Q: What does r2SCAN+rVV10 give for CH4 adsorbed on fluorinated β-Ga2O3(010), with 2.9 terminal F and 8.7 bridging F per nm² (coverage 0.73 per nm², intact) (remark: the surface is metastable, as it has a lower form)?
A: The minimum nonbonded H(ads)···Ga(surf) distance is 2.40 angstrom and the largest change in C-H bond length on adsorption is 0.009 angstrom.

Task: estimate the r2SCAN+rVV10 result for GeH4 on amorphous InGaZnO4 with 6.9 OH/nm² (coverage 0.86 per nm², intact) (remark: one small patch, and a learned potential made the glass; the surface is metastable, as it has a lower form).
Answer: minimum nonbonded H(ads)···Ga(surf) distance 2.53 angstrom and largest change in Ge-H bond length on adsorption 0.010 angstrom